{"compound": "amorphous InGaZnO₄", "system": "O atom (bonded to 2 In, 1 Ga and 1 Zn; 3.44 Å from the defect) at an O vacancy (charge 0; the missing O was bonded to 2 In and 1 Ga; nearest metals Ga at 1.7 Å, In at 1.9 Å, In at 2.7 Å, In at 3.5 Å and In at 3.6 Å)", "method": "r2SCAN meta-GGA", "remark": "not checked against measurements; a learned potential made the glass; with the core hole its sign may differ", "initial-state O 1s core-level binding energy shift relative to the O average in the defect-free film [eV]": -0.29, "O 1s binding energy shift in the initial-state approximation, relative to the same atom without the defect [eV]": 0.03}